{"compound": "L12 CrPt3", "method": "PBEsol+DMFT", "largest lasting moment of a d shell in the paramagnet [μB]": 3.361, "largest instantaneous moment of a d shell [μB]": 3.644}
{"compound": "Ba5Pd2Bi", "space_group": "Fmmm", "system": "neutral Bi-on-Pd antisite, 32-atom cell, from the pure elements", "method": "HSE06", "remark": "doubtful: it includes the strain energy of another functional's geometry", "defect formation energy [eV]": -1.23}
{"compound": "CuHfPd (110)", "space_group": "P4/mmm, No. 123", "system": "9.5 Å slab", "method": "OFR2", "density of states within about 0.2 eV of the Fermi level [states/eV per atom]": 0.534}
{"compound": "CuPd2Pt (010)", "space_group": "Cmcm, No. 63", "system": "7.7 Å slab", "method": "r²SCAN+rVV10", "remark": "doubtful: it includes the strain energy of another functional's geometry", "surface energy [J/m2]": 2.10}
{"compound": "Pb2Ti3O8", "space_group": "P-1", "system": "Ga substituting for Pb, 1 in 4", "method": "HSE06", "calculated widest gap near the Fermi level [eV]": 1.934, "calculated gap between filled and empty levels [eV]": 1.515, "net spin moment of the cell [μB]": 1, "largest spin moment on one atom [μB]": 0.651}
{"compound": "BS9Zn8", "space_group": "Cm, No. 8", "system": "intermediate defect pair", "method": "r²SCAN+D3(BJ)", "interaction energy of the pair (negative for attraction) [eV]": -0.296}
{"compound": "Rh3Ni2CuAl6", "space_group": "C2/m", "system": "(001) surface, 6.2 Å film", "method": "MACE-MPA-0 (machine-learned potential)", "surface energy [J/m2]": 1.55}
{"compound": "Ga2LaPdRh (100)", "space_group": "P4/nmm, No. 129", "system": "4.3 Å slab", "method": "r2SCAN", "surface energy [J/m2]": 1.18}
{"compound": "Ir5MgSc6 (001)", "space_group": "Immm, No. 71", "system": "13.7 Å slab", "method": "r2SCAN", "mean distance to the nearest neighbour [Å]": 2.735, "distance between the film's outermost nuclei [Å]": 11.91, "shortest distance between two atoms [Å]": 2.642}
{"compound": "Ni9AlGe2", "space_group": "P4/mmm", "method": "r²SCAN+rVV10", "density of states within about 0.4 eV of the Fermi level [states/eV per atom]": 0.597, "spin polarisation near the Fermi level [%]": -32.30, "largest spin moment on one atom [μB]": 0.340}
{"compound": "CMo2N2Ta (11-20)", "space_group": "P-6m2, No. 187", "system": "8.7 Å slab", "method": "r2SCAN", "calculated band gap [eV]": 0.00}
{"compound": "CoNiCu", "space_group": "P4mm", "method": "PBEsol", "volume [Å³/atom]": 10.7}
{"compound": "CoCuNi6", "space_group": "P4/mmm, No. 123", "system": "palladium incorporated on the nickel sublattice (next to 4 Co and 8 Ni), 1 out of 24", "method": "r²SCAN+rVV10", "substitution energy [eV]": 0.36}
{"compound": "HfO9Ru2Sr3", "space_group": "P-3m1, No. 164", "method": "PBEsol", "energy of formation [eV/atom]": -2.38}
{"compound": "KNaSe2Zn", "system": "(001)-oriented film, roughly 8 angstroms thick, using the ordered phase's crystallographic axes, outermost selenium atoms replaced by tellurium", "method": "HSE06", "electron affinity [eV]": 2.50}
{"compound": "IrSn4", "space_group": "C2/m", "system": "neutral Sn vacancy, 30-atom cell, Ir-rich", "method": "r2SCAN", "defect formation energy [eV]": 0.92}
{"compound": "Nb8Fe", "space_group": "Fmmm", "system": "(010) surface, 19.4 Å film", "method": "HISS", "density of states within about 0.2 eV of the Fermi level [states/eV per atom]": 0.728}
{"compound": "Hf4N3O2", "space_group": "Cm, No. 8", "method": "r2SCAN", "mean distance from O to its 4 nearest neighbours [Å]": 2.231, "mean distance from N to its 4 nearest neighbours [Å]": 2.189}
{"compound": "As2Nb3P2Ta", "space_group": "C2, No. 5", "system": "lead incorporated on the arsenic sublattice (site 2 of 2), 1 out of 8", "method": "PBEsol", "substitution energy [eV]": 3.49}
{"compound": "Cs2IrF6", "space_group": "Fm-3m", "system": "neutral Ir vacancy, 36-atom cell", "method": "HSE06", "density of states within about 0.4 eV of the Fermi level [states/eV per atom]": 0.191, "spin polarisation near the Fermi level [%]": -99.84, "net spin moment of the cell [μB]": 7, "largest spin moment on one atom [μB]": 1.112}
{"compound": "Ge3MoSiW", "space_group": "Amm2, No. 38", "system": "neutral tungsten antisite on the molybdenum site, 36-atom cell, chemical potentials of the pure elements", "method": "HSE06", "remark": "doubtful: it includes the strain energy of another functional's geometry", "defect formation energy [eV]": 0.66}
{"compound": "CoMo2Ni2Si4 (11-20)", "space_group": "P-3m1, No. 164", "system": "7.5 Å slab", "method": "optPBE-vdW", "remark": "doubtful: it includes the strain energy of another functional's geometry", "surface energy [J/m2]": 1.83}
{"compound": "AuCu3Pd4", "space_group": "P4/mmm, No. 123", "method": "r2SCAN", "density of states within about 0.4 eV of the Fermi level [states/eV per atom]": 0.775}
{"compound": "Ag2Te3 (001)", "space_group": "Immm, No. 71", "system": "14.9 Å slab", "method": "r²SCAN+SOC", "calculated band gap [eV]": 0.00}
{"compound": "Br6GeScTl", "space_group": "P312, No. 149", "system": "lead incorporated on the thallium sublattice, 1 out of 6", "method": "PET-OMat-S+D3(BJ) (machine-learned potential)", "substitution energy [eV]": 0.55}
{"compound": "BaNb4O15Sr4", "space_group": "P3m1, No. 156", "method": "r2SCAN", "volume [Å³/atom]": 13.6}
{"compound": "B-O5Ta2", "system": "manganese incorporated on the tantalum sublattice, 1 out of 8", "method": "HLE17", "calculated gap between filled and empty levels [eV]": 0.836}
{"compound": "Nb6O", "space_group": "C2/m", "system": "neutral O vacancy, 28-atom cell", "method": "HSEsol", "density of states within about 0.4 eV of the Fermi level [states/eV per atom]": 0.697}
{"compound": "Cu4In2MgTi", "space_group": "P4/mmm, No. 123", "method": "r2SCAN", "density of states within about 0.4 eV of the Fermi level [states/eV per atom]": 0.336}
{"compound": "InO4V-V", "system": "antimony incorporated on the indium sublattice, 1 out of 4", "method": "HSE06", "substitution energy [eV]": 1.58}
{"compound": "AgCu2SbSe4", "space_group": "I-42m, No. 121", "system": "gold incorporated on the silver sublattice, 1 out of 4", "method": "r2SCAN", "lattice constant a [Å]": 5.838, "lattice constant c [Å]": 11.32, "mean distance from the doped site to its 4 nearest neighbours [Å]": 2.600, "change in volume per atom [%]": -0.201}
{"compound": "Ca3Cu7Zn2", "space_group": "R-3m", "method": "N12", "volume [Å³/atom]": 16.4}